Computed values

Calculations on the intermediate in the aqueous oxidation of the Si-C bond of Si(OH)2F-CH3 (a cluster model of a low-k organosilicate) by H2SO5 (3 further explicit waters, etchant at 1 mol/L, its parts already together, multistep oxidation; at this point: adduct) with ωB97M-V/SMD//B3LYP-D4 yield a Si(central)–C(leaving) Wiberg index of 0.79, an intrinsic atomic orbital partial charge on the central silicon atom of 1.85 e and an IAO atomic charge on the departing C atom of -0.93 e.

With ωB97M-V/SMD//B3LYP-D4, we obtain for the first transition state in the aqueous cleavage of the Si-C bond of Si(OH)-CH2 at a corner of the cage Si4(CH2)6, whose other corners bear H (a cluster model of SiC) by acid hydrolysis with H3O⁺ (3 further explicit waters, etchant at 1 mol/L, dissociative path; at this point: Si-C breaks and 3 H transfers) a Si(central)–C(leaving) Wiberg index of 0.46, an intrinsic atomic orbital partial charge on the central silicon atom of 1.64 e and an IAO atomic charge on the departing C atom of -1.09 e.

Calculations on the intermediate in the aqueous cleavage of the Si-C bond of Si(OSiH3)2(OH)-CH3 (a cluster model of a low-k organosilicate) by water (helped by NH3) (3 further explicit waters, etchant at 1 mol/L, associative path; at this point: adduct) with ωB97M-V/SMD//B3LYP-D4 yield a Si(central)–C(leaving) Wiberg index of 0.76, an intrinsic atomic orbital partial charge on the central silicon atom of 1.76 e and an IAO atomic charge on the departing C atom of -0.91 e.

Calculations on the intermediate in the aqueous cleavage of the Si-C bond of SiF3-CH2Si(OH)3 (a cluster model of SiC or SiCO) by HF (3 further explicit waters, etchant at 1 mol/L, associative path; at this point: adduct) with ωB97M-V/SMD//B3LYP-D4 yield a Si(central)–C(leaving) Wiberg index of 0.74, an intrinsic atomic orbital partial charge on the central silicon atom of 1.96 e and an IAO atomic charge on the departing C atom of -1.20 e.